Crystal	Symmetry	System	Method	Remark	Result
Ta₄W₂Mo₃	P3̄m1, No. 164	-	r²SCAN+SOC	-	density of states within about 0.2 eV of the Fermi level 0.587 states/eV per atom
LuYRu₂Si₂	P4mm, No. 99	-	PET-OMat-S (machine-learned potential)	-	formation energy -0.82 eV per atom
Rb₂NaRhF₆	Fm3̄m, No. 225	-	HSE06 hybrid DFT	without LO-TO splitting	highest zone-center phonon frequency 549 cm⁻¹
Hf₂Mn₃Ir	R3̄m, No. 166	-	AM05	not the ground state	density of states within about 0.2 eV of the Fermi level 0.944 states/eV per atom; spin polarisation near the Fermi level 30.92 %; largest spin moment on one atom 2.058 μB
Na4GaI2Cl3	Cm	-	r2SCAN meta-GGA	-	mean electronic relative permittivity 3.282; long-wavelength refractive index (mean over directions) 1.812
BaTi₂P₂	I4/mmm, No. 139	-	SOGGA11	-	formation energy -1.18 eV per atom
cadmium pyroantimonate (Cd₂Sb₂O₇)	C2/m, No. 12	-	DFT (PBEsol)	-	volume 15.6 Å³ per atom
Cs₂Ag₂ZnHgSe₄	C222, No. 21	-	HSE06 hybrid DFT	-	density 6.134 g/cm³; mean distance to the nearest neighbour 2.858 Å; lattice constant a 6.219 Å; lattice constant b 14.94 Å; lattice constant c 6.198 Å; mean distance from Hg to its 8 nearest neighbours 2.960 Å
V₂CGe	R3m, No. 160	-	MS-B86bl	-	density of states within about 0.2 eV of the Fermi level 0.649 states/eV per atom; mean Fermi velocity 2.927 10⁵ m/s
MgCd3Te4	Pmm2	-	r²SCAN+SOC	-	volume 34.9 Å³ per atom
Pt₃GeSi₂	Cm, No. 8	same cell size and shape as Pt₃PdSi₂	vdW-DF-cx	-	density of states within about 0.2 eV of the Fermi level 0.369 states/eV per atom
HfGaAl₂	P4/mmm, No. 123	-	DFT (PBEsol)	-	bulk modulus 108 GPa
LaAl₂LuO₆	P3m1, No. 156	-	DD-r²SCANH	-	calculated band gap 5.24 eV
Au₄H₄SeS₃	Cm, No. 8	-2.4% biaxial (100) strain at constant perpendicular cell length	ωB97X	-	calculated smallest direct gap 6.179 eV
Mo6RuAlC4	P-6m2	on the lattice of Ti6RuAlC4	rev-vdW-DF2	-	calculated band gap 0.00 eV
Na2Hf2O5	C2/m	+0.75% uniaxial strain along [100]	HSE06 hybrid DFT	-	calculated band gap 5.05 eV